Calculated properties

crystal & space group & case & functional & remark & result \\
\hline
Hf in place of one N atom 0.8 Å below the N-terminated ε-TaN(10-11) surface & - & Hf relaxes off the site & BEEF-vdW on rescaled rev-vdW-DF2 geometries & the same calculation in rev-vdW-DF2 missed its lab check on pure metals; reference state: metastable, as a structure with a displaced host atom lies over 1 eV lower & energy of the impurity at this site relative to the same kind of site 4.8 Å deep (negative means more stable here) -8.55 eV \\
Sb_Ti defect at a depth of 1.3 Å in Si-terminated C49-TiSi2(021) & - & axes a < c < b, Sb relaxes off the site & RPBE on rescaled rev-vdW-DF2 geometries & the same calculation in rev-vdW-DF2 missed its lab check on pure metals; the real surface would probably be partly covered by its own adatoms; reference state: metastable, as a structure with a displaced host atom lies over 1 eV lower & energy of the impurity at this site relative to the same kind of site 4.5 Å deep (negative means more stable here) -3.26 eV \\
Pt & Fm-3m, No. 225 & hafnium on the platinum sublattice at the γus configuration for (111) slip by 1/6[11-2] & DFT-r2SCAN & not checked against measurements & segregation energy at the site closest to the fault plane (negative = bound) -0.103 eV; ΔE_seg (most favorable site near the fault, negative = segregation favored) -0.136 eV; change in fault energy per 1% of sites, estimated for a dilute random solid solution -10.2 mJ/m² \\
InP & F-43m & Mn on In's site at the coherent twin boundary on (111), a rotation twin, charge -1 & PBEsol on rescaled r²SCAN geometries (VASP) & not checked against measurements; a relaxation didn't converge; uncertain by about 0.005 eV from the potential step across the fault & dopant segregation energy at the site closest to the fault plane, taken from the side of the polar fault with the lower dopant energy, negative values meaning segregation is favored 0.007 eV; dopant segregation energy at the most favorable site near the fault, taken from the side of the polar fault with the lower dopant energy, negative values meaning segregation is favored -0.001 eV \\